When Sn$_3$S$_2$Se$_4$ in R3, rhombohedral (at 0.5 GPa) is calculated with GW (G₀W₀@PBE), the computed lowest direct bandgap is 1.329 eV.